Computed values

Crystal, Functional, Remark, Result
"BC adsorption on Si-terminated MnP-type RhSi(011), axes ordered b < a < c", r2SCAN+rVV10//rev-vdW-DF2, the same calculation in rev-vdW-DF2 missed its lab check, "ΔE_form with BH3, CH4 and H2 gases as the energy reference 2.05 eV"
CH2C(O)CC(CH)O(ads) on Mo(110), optB88-vdW//rev-vdW-DF2, the same calculation in rev-vdW-DF2 missed its lab check, "ΔE_form with CH4, H2O and H2 gases as the energy reference 4.16 eV"